RPBE on rescaled rev-vdW-DF2 geometries gives Sn in place of one Si atom 2.1 Å below the Sc-terminated ScSi(010) surface (axes c < a < b) (remark: the same calculation in rev-vdW-DF2 missed its lab check on pure metals; reference state: run without spin, though it may be magnetic) a segregation energy (from the like site 5.4 Å deep, negative if this site is favored) of -0.08 eV.
PBEsol on rescaled r2SCAN geometries (VASP) predicts that Bi replacing Ag at the coherent twin interface with (111) twin plane in cubic Ag [Fm3̄m, #225] (remark: not checked against measurements) has a segregation energy (on the site nearest the fault plane, negative if bound) of -0.043 eV.
RPBE on rescaled rev-vdW-DF2 geometries predicts that As_Ti in C49-TiSi₂(021) (Si termination, site depth 4.2 Å) (b the longest axis and a the shortest) (remark: the same calculation in rev-vdW-DF2 missed its lab check on pure metals; the real surface would probably be partly covered by its own adatoms; reference state: metastable, as a structure with a displaced host atom lies lower) has a segregation energy (from the like site 4.5 Å deep, negative if this site is favored) of 0.20 eV.
r2SCAN+rVV10 on rescaled rev-vdW-DF2 geometries gives one hydrogen atom incorporated on the cobalt sublattice of CoSi at 3.0 Å below the Co/Si-terminated (100) face (H at the vacancy edge, cost of creating the vacancy included) (remark: the same calculation in rev-vdW-DF2 missed its lab check on pure metals; the slab may have a lower magnetic state) a segregation energy (from the like site 4.3 Å deep, negative if this site is favored) of -0.16 eV.
RPBE on r2SCAN geometries gives Cr replacing Pt at the coherent twin interface with (111) twin plane in cubic Pt [Fm3̄m, #225] (remark: not checked against measurements) a segregation energy (on the site nearest the fault plane, negative if bound) of 0.044 eV and a segregation energy (on the lowest site near the fault, negative if bound) of -0.023 eV.
BEEF-vdW on rescaled rev-vdW-DF2 geometries predicts that Rh in place of one Ni atom 1.4 Å below the Al-terminated NiAl(100) surface (remark: the same calculation in rev-vdW-DF2 missed its lab check on pure metals) has a segregation energy (from the like site 4.3 Å deep, negative if this site is favored) of -0.08 eV.